DFT results

Within TPSS, a β-sodium borohydride(001) slab (P4₂/nmc, No. 137) (11.6 Å film) (remark: doubtful: it includes the strain energy of another functional's geometry) is found to have a surface energy of 0.11 J/m2.
Within DFT (PBEsol), the (010) surface of Cd4HgSeTe4 (Cm) (4.5 Å film) is found to have a surface energy of 0.22 J/m2.
CuLi₂SbS₄ (Pc, No. 7) was studied in DFT (PBEsol), where its density equals 3.297 g/cm³, its mean distance to the nearest neighbour equals 2.315 Å, its lattice constant a equals 6.330 Å, its lattice constant b equals 6.648 Å, its lattice constant c equals 10.06 Å and its β of the conventional cell equals 128.8 °.
Within mTASK, an Al₂CaSe₄(100) slab (I422, No. 97) (3.7 Å film) is found to have an ionization energy of 6.35 eV.
a Sc₅Sb₄Se(001) slab (Immm, No. 71) (10.1 Å film) was studied in r2SCAN meta-GGA, where its density of states within about 0.2 eV of the Fermi level equals 0.353 states/eV per atom.
Ca3Ta3WN7Cl (R3m) (far pair) was studied in r2SCAN+SOC, where its density of states within about 0.4 eV of the Fermi level equals 0.263 states/eV per atom.
Within PET-MAD-S 1.6 (machine-learned potential), the neutral point defect Nb_W in Mo₈W₂Nb (C2/m, No. 12) (33-atom cell, from the pure elements) is found to have a defect formation energy of -0.26 eV.
Within HSE06 hybrid DFT, a GaInPt₄Y₂(10-10) slab (P-3m1, No. 164) (3.8 Å film) (remark: doubtful: it includes the strain energy of another functional's geometry) is found to have a surface energy of 1.81 J/m2.
A neutral Ta vacancy (site 3 of 3) in ZrTa5C6 (P2/m) (24-atom cell, from the pure elements) was studied in DFT (PBEsol), where its defect formation energy equals 5.36 eV.
A neutral Pt-on-Pd antisite in MgPt4Pd4 (I4/mmm) (27-atom cell, from the pure elements) was studied in DFT (PBEsol), where its defect formation energy equals -0.05 eV.
AlTa₅Si₂ (I4/mcm, No. 140) was studied in DFT (PBEsol), where its energy of formation equals -0.56 eV/atom.
Within rVV10, Mo₄W₂C₅Si (P3m1, No. 156) is found to have a density of states within about 0.4 eV of the Fermi level of 0.345 states/eV per atom.
A (100) slab of TaMg₂N₃ (about 10 Å thick ({11-20} on the underlying hexagonal axes), with Cd for the outermost Mg) was studied in DFT-LDA, where its electron affinity equals 3.83 eV.
Within DFT (PBEsol), Ca substituting for Pd in TaPd (P4/nmm) (1 in 16) is found to have a substitution energy of 3.08 eV.
Ga₂NP (Cm, No. 8) was studied in HSE06 hybrid DFT, where its calculated widest gap near the Fermi level equals 0.746 eV and its calculated gap between filled and empty levels equals 0.746 eV.
a WTiB₂(010) slab (Pmc2₁, No. 26) (9.0 Å film) was studied in rev-vdW-DF2, where its work function equals 4.73 eV.